Calculated properties

formula  space group  method  density [g/cm³]  energy above competing phases [meV/atom]  cohesive energy [eV/atom]  states at Fermi level [per eV per atom]
Ba₅Ac₂Nb₁₆O₄₀  Pm  r²SCAN  6.26  42  6.72  0.19